Simulation summary

| Formula | Case | Theory | Remark | Bond dissociation energy at 0 K [eV] |
|---|---|---|---|---|
| gas-phase bond fission of CoOBr yielding CoBr + O | - | CCSD(T)//ωB97X-D3(BJ) | not checked against measurements | 4.43 |
| gas-phase bond fission of TaH2Cl2 yielding TaH2Cl + Cl | - | PBE0-D3(BJ)//ωB97X-D3(BJ) | not checked against measurements | 4.99 |
| gas-phase dissociation GeMe3(Me-amd) → GeMe2(Me-amd) + CH3 | Me-amd: N,N'-dimethylacetamidinato | r²SCAN-D4//ωB97X-D3(BJ) | not checked against measurements | 3.10 |
| the gas-phase dissociation NiFCl → NiF + Cl | - | B2GP-PLYP-D3(BJ)//ωB97X-D3(BJ) | not checked against measurements | 3.72 |
| the gas-phase dissociation CH2NHMe → NHMe + CH2 | parent molecule: methylaminomethyl radical | CCSD(T)//ωB97X-D3(BJ) | not checked against measurements | 4.19 |
| gas-phase dissociation SeH(OiPr) → SeH + OiPr | - | PBE0-D3(BJ)//ωB97X-D3(BJ) | not checked against measurements | 2.10 |
| the gas-phase dissociation ZrF2(OH)2 → ZrF(OH)2 + F | - | B2GP-PLYP-D3(BJ)//ωB97X-D3(BJ) | not checked against measurements | 6.69 |
| gas-phase dissociation Nb(NtBu)(NEt2)3 → Nb(NtBu)(NEt2)2 + NEt2 | - | ωB97M-V//ωB97X-D3(BJ) | not checked against measurements | 3.55 |
| gas-phase dissociation SnCl2(OMe) → SnCl(OMe) + Cl | - | CCSD(T)//ωB97X-D3(BJ) | not checked against measurements | 1.71 |
| gas-phase dissociation GaH2(SiMe3) → GaH(SiMe3) + H | - | r²SCAN-D4//ωB97X-D3(BJ) | not checked against measurements | 3.20 |
| gas-phase bond fission of FeBr(CO)2 yielding Fe(CO)2 + Br | - | B2GP-PLYP-D3(BJ)//ωB97X-D3(BJ) | not checked against measurements; the double hybrid and the other functionals disagree; a ground state's spin is unsure; spin-contaminated | 2.96 |
| gas-phase dissociation GeMe3Cl → GeMe2Cl + CH3 | - | r²SCAN-D4//ωB97X-D3(BJ) | not checked against measurements | 3.13 |